| crystal | space group | case | functional | remark | ballistic conductance normalized to the clean-film value in the same crystallographic direction |
|---|---|---|---|---|---|
| NbP | I41md | free-standing 0.66 nm thick (112) film, 6 atomic layers, unlike faces with the top one Nb-terminated, with 3.4 H atoms/nm² adsorbed in an ordered layer on the top face, 300 K, current along [1-10] | RPBE on rescaled r²SCAN geometries | not checked against measurements; for the clean film: functionals differ widely on its moments | 0.733 |